Computed values

In substituting for Zn (site 1 of 3) in Ba2PdZn4Ge3 (C222) (1 in 12) was studied in TM, where its density of states within about 0.4 eV of the Fermi energy equals 0.280 states/eV per atom.
Within WC, a neutral bismuth-on-antimony antisite (BiSb) in rhombohedral Sc2SbBi (R-3m) (supercell size: 28 atoms) is found to have a density of states within about 0.4 eV of the Fermi energy of 0.224 states/eV per atom.
Within LDA, neutral boron in an interstitial position (B_i) in tetragonal RuIr6Ga (P4/mmm) (supercell size: 32 atoms) is found to have a density of states within about 0.4 eV of the Fermi energy of 0.695 states/eV per atom.
Within r²SCAN, hexagonal Sc6OsTe2 (P-62m) is found to have a density of states within about 0.4 eV of the Fermi energy of 0.871 states/eV per atom.
Lu substituting for Nb (next to 5 Au and 9 Nb) in Nb3Au2 (I4/mmm) (1 in 15) was studied in r²SCAN, where its density of states within about 0.4 eV of the Fermi energy equals 0.654 states/eV per atom.
Within HSE, P substituting for S (site 1 of 2) in In3Se2S2 (R3m) (1 in 8) is found to have a density of states within about 0.4 eV of the Fermi energy of 0.127 states/eV per atom.
orthorhombic ordered Hf0.5Ti0.5S (Imm2) was studied in r²SCAN, where its density of states within about 0.4 eV of the Fermi energy equals 0.182 states/eV per atom and its mixing enthalpy with respect to P-6m2 TiS and P-6m2 HfS equals 10.51 meV/atom.
A neutral Ir vacancy in Ir2PdZn4 (I4/mmm) (28-atom cell) was studied in r²SCAN+D3(BJ)-ATM+SOC, where its density of states within about 0.4 eV of the Fermi energy equals 0.298 states/eV per atom.